Within PBEsol+D3(BJ), BiCs6SbTe6 (space group R3m, #160) (remark: doubtful: it includes the strain energy of another functional's geometry) is found to have a mixing energy relative to Cs3SbTe3 and Cs3BiTe3 in the R3m structure of 0.875 meV/atom.